First-principles data

r2SCAN+D3(BJ)-ATM gives ordered Ac2NOBr0.5Cl0.5 (C222, no. 21) (remark: doubtful: it includes the strain energy of another functional's geometry) a ΔE_mix vs. I-4m2 Ac2NOBr and I-4m2 Ac2NOCl of 1.387 meV per atom.